Simulation summary

## Si on N's site with added H near the interface of Si3N4 on the polar faces of GaN, 3.9 Å into the GaN from interface 1, the Ga face, (0001), of GaN against Si3N4
TASK results
remark: one site in one model; shallow levels aren't counted; includes a wider rearrangement of the stack; its depth differs with its charge
stable charge with the Fermi level at the VBM of GaN: 4 e
stable charge with the Fermi level at the CBM of GaN: 0.00 e

## N vacancy with added 2 H near the interface of pseudomorphic Al0.25Ga0.75N on GaN(0001), 1.6 Å deep in GaN, interface 1, Ga-face (0001) GaN/Al<sub>0.25</sub>Ga<sub>0.75</sub>N
HISS results
remark: one site in one model; shallow levels aren't counted; the passivant doesn't stay bonded at the defect; its depth differs with its charge
stable charge with the Fermi level at the VBM of GaN: 3 e
stable charge with the Fermi level at the CBM of GaN: -1 e

## an N vacancy near the interface of Al2SiO5 on GaN(0001), 3.5 Å into the GaN from interface 2, the N face, (000-1), of GaN against Al2SiO5, at a site bonded to 4 Ga
HISS results
remark: one site in one model; shallow levels aren't counted
stable charge with the Fermi level at the VBM of GaN: 3 e
stable charge with the Fermi level at the CBM of GaN: -1 e

## V_N + F near the SiO<sub>2</sub>/GaN(1-100) interface, d<sub>int</sub> = 0.5 Å (in GaN, from interface #1)
r²SCAN results
remark: one site in one model; shallow levels aren't counted
stable charge with the Fermi level at the VBM of GaN: 2 e
stable charge with the Fermi level at the CBM of GaN: 0.00 e

## V_O + H near the HfO<sub>2</sub>/GaN(0001) interface, interface 1, GaN (0001) (Ga face)/amorphous HfO<sub>2</sub>, d = 0.8 Å into the HfO<sub>2</sub>
HSE06 results
remark: one site in one model; shallow levels aren't counted; the passivant doesn't stay bonded at the defect; includes a wider rearrangement of the stack
stable charge with the Fermi level at the VBM of GaN: 3 e
stable charge with the Fermi level at the CBM of GaN: 1 e

## Ga vacancy near the Al<sub>2</sub>O<sub>3</sub>/GaN(0001) interface, 3.4 Å deep in GaN, interface 1, Ga-face (0001) GaN/Al<sub>2</sub>O<sub>3</sub>
HISS results
remark: one site in one model; shallow levels aren't counted; the defect moves or rebonds away from this site; includes a wider rearrangement of the stack
stable charge with the Fermi level at the VBM of GaN: 4 e
stable charge with the Fermi level at the CBM of GaN: -3 e